Task: estimate the r2SCAN+rVV10 shifted to the HSE06 gap result for Rb2LiCaCl5 [Cmc21, No. 36].
Answer: onset of direct absorption at 1 per μm 6.80 eV, calculated onset above band gap 0.24 eV, onset of direct absorption at 10 per μm 7.57 eV, direct absorption at 589 nm 0.00 per μm and efficiency of an ideal solar cell 0.5 μm thick by direct absorption 0.0 %

Task: estimate the r2SCAN result for SrTcH9 [P63/mmc, No. 194].
Answer: mean electron effective mass 1.30 m_e

Task: estimate the r2SCAN result for Ti2PtGa [P4/mmm, No. 123].
Answer: calculated band gap with spin-orbit coupling 0.00 eV

Task: estimate the r2SCAN result for SmCo3B2 [P6/mmm, No. 191].
Answer: states at the Fermi level 0.34 per eV per atom

Q: What does r2SCAN give for CsK2MgF5 [Immm, No. 71]?
A: The electron mass (along c) is 0.53 m_e, the electron mass (along a) is 0.65 m_e and the electron mass (along b) is 0.66 m_e.

Q: What does r2SCAN give for MnCuAl2 [P4/mmm, No. 123]?
A: The wavelength (dip in reflectance) is 550 nm and the reflectance (dip in reflectance) is 56 %.

Task: estimate the r2SCAN result for SrMgPd2Al [I-4m2, No. 119].
Answer: resistivity times mean free path along worst axis 17.9 ×10⁻¹⁶ Ω m²

Q: What does r2SCAN give for Ca2Pt4Ge3 [Cmce, No. 64]?
A: The mean Bader basin volume (Ca) is 12.6 Å³, the mean Bader basin volume (Pt) is 22.6 Å³ and the mean Bader basin volume (Ge) is 15.2 Å³.

Task: estimate the r2SCAN result for BaPaPO2 [P4mm, No. 99].
Answer: electrons per atom (filled shells, P 3p) 4.1, band centre from the valence band top (filled shells, P 3p) -1.00 eV, electrons per atom (filled shells, O 2p) 4.7 and band centre from the valence band top (filled shells, O 2p) -4.09 eV

Q: What does r2SCAN give for SrLa5Al3 [P63/mcm, No. 193]?
A: The mean Bader basin volume (Sr) is 21.9 Å³, the mean Bader basin volume (La) is 28.7 Å³ and the mean Bader basin volume (Al) is 38.6 Å³.

Q: What does r2SCAN give for TaPd2Cu [Pmmn]?
A: The mean interband ε2 from 800 to 2500 nm is 22.

Task: estimate the r2SCAN+U result for Cs3ThU2O9 [P3m1, No. 156].
Answer: energy above hull 72 meV/atom and density 7.90 g/cm³

Q: What does r2SCAN give for ScPd2Pt5 [I4/mmm]?
A: The reflectance (450 nm) is 63 %, the reflectance (550 nm) is 68 %, the reflectance (633 nm) is 69 % and the reflectance (650 nm) is 68 %.

Task: estimate the r2SCAN result for CaPd4GaSn2 [R-3m, No. 166].
Answer: mean Bader basin volume (Ca) 14.2 Å³, mean Bader basin volume (Pd) 20.7 Å³, mean Bader basin volume (Ga) 12.1 Å³ and mean Bader basin volume (Sn) 21.4 Å³

Task: estimate the r2SCAN result for Y2CoRhB2N2 [P-4m2].
Answer: electrons per atom (filled shells, Y 4d) 1.6, band centre from the Fermi level (filled shells, Y 4d) -3.88 eV, electrons per atom (filled shells, Co 3d) 7.9, band centre from the Fermi level (filled shells, Co 3d) -1.57 eV, electrons per atom (filled shells, Rh 4d) 8.1 and band centre from the Fermi level (filled shells, Rh 4d) -3.56 eV

Task: estimate the r2SCAN+rVV10 shifted to the HSE06 gap result for C7H15NaO7Te [P21, No. 4].
Answer: onset of direct absorption at 1 per μm 4.87 eV, calculated onset above band gap 0.45 eV, onset of direct absorption at 10 per μm 4.98 eV, direct absorption at 589 nm 0.00 per μm and efficiency of an ideal solar cell 0.5 μm thick by direct absorption 0.0 %

Q: What does r2SCAN+U give for CaVO2 [R-3m, No. 166]?
A: The electrons per atom (filled shells, V 3d) is 3.5, the band centre from the valence band top (filled shells, V 3d) is -1.28 eV, the electrons per atom (filled shells, O 2p) is 5.2 and the band centre from the valence band top (filled shells, O 2p) is -4.62 eV.

Task: estimate the r2SCAN+rVV10 result for TlGdZnSe3 [Cmcm, No. 63].
Answer: hole mass (along a) 0.67 m_e, hole mass (along b) 0.75 m_e and hole mass (along c) 0.99 m_e

Task: estimate the HSE06 result for Ca2ZrSi4O12 [P21/m].
Answer: calculated band gap 6.74 eV

Q: What does r2SCAN+rVV10 give for Zn3Sb2(NH3)12S8·2NH3 [P-1]?
A: The calculated band gap is 2.60 eV.

Q: What does r2SCAN give for MgZrIr [Pnma, No. 62]?
A: The mean Bader charge (Mg) is 1.51 e, the mean Bader charge (Zr) is 1.50 e and the mean Bader charge (Ir) is -3.01 e.

Q: What does r2SCAN+rVV10 give for La12Co5Rh [C2/m]?
A: The volume is 30.2 Å³/atom.

Task: estimate the r2SCAN result for Ir2ZrAl [I4/mmm, No. 139].
Answer: permittivity at 633 nm (ε1) 17 and permittivity at 633 nm (ε2) 14

Task: estimate the r2SCAN result for Y2Ir3Al9 [Cmcm].
Answer: interband ε2 (3 eV) 18 and interband ε2 (5 eV) 10

Task: estimate the r2SCAN result for TaFe6P4 [P-6m2, No. 187].
Answer: states at the Fermi level 0.54 per eV per atom

Task: estimate the r2SCAN result for CrNi4Rh [P-1, No. 2].
Answer: volume 11.6 Å³/atom

Q: What does r2SCAN give for MnAuAl [P4/mmm, No. 123]?
A: The states at the Fermi level is 0.34 per eV per atom.

Task: estimate the r2SCAN result for Cr3Pd12Cu [P4/mmm, No. 123].
Answer: mean Bader basin volume (Cr) 10.6 Å³, mean Bader basin volume (Pd) 15.9 Å³ and mean Bader basin volume (Cu) 11.3 Å³

Task: estimate the r2SCAN result for Bi2ZnO6 [P-31m, No. 162].
Answer: formation energy -0.94 eV/atom

Task: estimate the HSE06 result for YCrSb3 [Pbcm, No. 57].
Answer: calculated band gap 0.00 eV

Q: What does r2SCAN give for NaBiHgF6 [P3, No. 143]?
A: The hole mass (in the ab plane) is 2.6 m_e and the hole mass (along c) is 1.9 m_e.

Task: estimate the r2SCAN result for YbB2C [P42/mbc, No. 135].
Answer: formation energy -0.53 eV/atom